| Compound | Symmetry | Case | Theory | Remark | HSE06 ionisation potential (IP) [eV] | Depth of the HSE06 conduction band minimum below the vacuum level [eV] |
|---|---|---|---|---|---|---|
| KDyTe2 | R-3m | (10-14) surface | HSE06, as a correction to r2SCAN+rVV10 | 4f levels left out | 4.78 | 3.03 |
| tetragonal ZrOS(001) surface | - | - | HSE06, as a correction to r2SCAN+rVV10 | - | 7.02 | 5.55 |